Computed values

Calculations on a C atom (in a molecule with no bond to the surface; bonded to 2 H, C and Si) of intact adsorbed (3-aminopropyl)triethoxysilane on low-cristobalite SiO2 (101) facet terminated by single silanols at 4.9/nm² (coverage 0.61 per nm²) with r2SCAN+rVV10 yield a bond length C-H of 1.10 Å, a bond length C-C of 1.54 Å, a bond length C-Si of 1.86 Å and a height above the adsorbate-free surface's top heavy atom of 2.7 Å.
With r2SCAN+rVV10, we obtain for a C atom (bonded to 2 H, C and I) of intact adsorbed EtI on hydroxylated m-HfO2(-111) with terminal and bridging OH coverages of 2.3 and 2.3 nm⁻² (coverage 0.76 per nm²) a bond length C-H of 1.09 Å, a bond length C-C of 1.50 Å, a bond length C-I of 2.18 Å and a height above the adsorbate-free surface's top heavy atom of 1.9 Å.